Computed values

mBEEF gives RuCu₃Al₆ intermetallic (No. 156) a DOS within ~0.2 eV of E_F of 0.198 states/eV per atom.
DFT (r2SCAN) gives copper iron antimonide (CuFeSb) (No. 129) a lowest zone-center optical phonon frequency (negative if imaginary) of 83.58 1/cm.
hybrid DFT (HSE06) gives SrCaRh2O6 (C2/m) a cell volume per atom of 11 Å^3/atom.
DFT (r2SCAN) predicts that Pt₂Au₃ intermetallic (No. 166) (at p = 4 GPa) has a DOS within ~0.2 eV of E_F of 0.423 states/eV per atom.